Computed values

formula, symmetry, system, theory, remark, result
MgB2GeN4, I-42m, -, DFT (PBEsol), -, volume 8.5 Å³ per atom
CaSrSb, No. 139, -, LDA+SOC, -, volume 31.9 Å³ per atom
MgZn3O4, P-4m2, -, DFT (PBEsol), -, lowest optical phonon at the zone centre (negative if imaginary) 99.73 cm⁻¹
Au₂KRbSeS, No. 38, -, HSE06 hybrid DFT, -, calculated band gap 2.80 eV
Na3Ir3SeS5, Cm, -, DFT (PBEsol), doubtful, static dielectric constant 14.0
ZnTiIrGa, F-43m, on the lattice of MgTiIrGa, HSE06 hybrid DFT, -, calculated smallest direct gap 1.051 eV
CdKSbBr₆, No. 149, -, DFT (PBEsol), doubtful, mean electron effective mass 0.95 electron masses
ordered Sn₀.₅Ge₃.₅C, No. 119, -1% biaxial strain in the (100) plane, r2SCAN meta-GGA, -, volume 18.9 Å³ per atom